Simulation summary

TiNiGe half-Heusler (P = 6 GPa) was studied in r2SCAN, where its hole effective mass (harmonic mean over directions) equals 0.802 m0.

HfNiGe (F-43m) (-2.4% biaxial strain in the (001) plane) was studied in WC, where its hole effective mass (harmonic mean over directions) equals 0.521 m0, its energy difference ΔE with respect to the unstrained lattice equals 18.63 meV atom⁻¹ and its ⟨σ_∥⟩ (tension positive) equals -7.747 GPa.

Within PBEsol, antifluorite dilithium selenide (ε_[001] = -1.6%, uniaxial) is found to have a hole effective mass (harmonic mean over directions) of 0.545 m0, a shear modulus (VRH average) of 27.25 GPa, an E_Hill of 65.44 GPa, an energy difference ΔE with respect to the unstrained lattice of 0.866 meV atom⁻¹ and a σ (uniaxial, tension positive) of -0.966 GPa.

Pb2MgWO6 (Fm-3m) was studied in PBEsol, where its hole effective mass (harmonic mean over directions) equals 0.455 m0.

TiSi2C3 (I-4m2) was studied in PBE, where its hole effective mass (harmonic mean over directions) equals 0.726 m0.

zinc-blende gallium monoarsenide (biaxially strained by -4.5% in the (111) plane, cell otherwise fixed) was studied in WC, where its hole effective mass (harmonic mean over directions) equals 0.117 m0. Experimentally, unstrained GaAs (zinc blende, F-43m) has a hole mass of 0.5 m_e.

NaCl-type barium monosulfide (-1% (001) biaxial strain) was studied in PBE, where its hole effective mass (harmonic mean over directions) equals 0.573 m0, its energy difference ΔE with respect to the unstrained lattice equals 2.222 meV atom⁻¹ and its ⟨σ_∥⟩ (tension positive) equals -1.074 GPa.

Within PBEsol, zinc-blende cadmium monosulfide is found to have a hole effective mass (harmonic mean over directions) of 0.272 m0, a shear modulus (VRH average) of 17.67 GPa, an E_Hill of 48.28 GPa, a single-crystal elastic constant C11 of 73.12 GPa and a single-crystal elastic constant C12 of 53.56 GPa. Experiment gives CdS (P63mc) a shear modulus of 15 GPa and a Young's modulus of 42 GPa. Experiment gives CdS (phase not stated) a hole mass of 0.8 m_e (weighted average).

Within WC, rock-salt strontium monoselenide (ε_[001] = +1.5%, uniaxial) is found to have a hole effective mass (harmonic mean over directions) of 0.406 m0.

In2AlP3 (I-4m2) was studied in PBE, where its hole effective mass (harmonic mean over directions) equals 0.202 m0.

Within optB88-vdW, InAl2N3 (I-4m2) (-1.5% biaxial strain in the (001) plane) (remark: doubtful) is found to have a hole effective mass (harmonic mean over directions) of 0.522 m0.

ordered Ga0.5Al0.5N (R3m) was studied in PBEsol+SOC, where its hole effective mass (harmonic mean over directions) equals 0.505 m0.